Formula, Symmetry, System, Method, Remark, Result
InP, "F-43m, No. 216", "In vacancy at the P core of the Lomer edge dislocation, Burgers vector 1/2⟨110⟩, line along ⟨110⟩, glide plane (001), core structure: 5/7 ring, one defect per 16.7 Å of line", r2SCAN meta-GGA, the crystal between the cell's cores is strongly sheared; a neighbour fills the vacancy at the core or in the bulk, "distance r from the core center, most stable site, charge state +1 3.4 Å"
ZnO, P63mc, "Zn vacancy at the perfect basal screw dislocation, Burgers vector 1/3⟨11-20⟩, line along ⟨11-20⟩, core structure: shuffle set, in the middle of a six-membered ring, one defect per 12.9 Å of line", r2SCAN meta-GGA, -, "distance r from the core center, most stable site, charge state -2 2.1 Å; excess Voronoi cell volume in the defect-free core at its preferred segregation site (charge state -2) -2.4 %"